First-principles data

hybrid DFT (HSE06) predicts that Ca on Ga's site next to interstitial Ga in beta-Ga2O3 [C2/m] (charge +1, spin 1/2, on the Ga site with 6 O at a mean 2.00 Å, about C1 symmetry, nucleus: Ca with 6 O at 2.16 to 2.30 Å, part of the defect, 5.9 Å from the atom with the most spin) (remark: this charge is never the stable one) has a calcium-43 NQCC of -3.13 MHz, an asymmetry of the EFG tensor of 0.19 and a local spin population from Voronoi analysis of 0.000 electrons.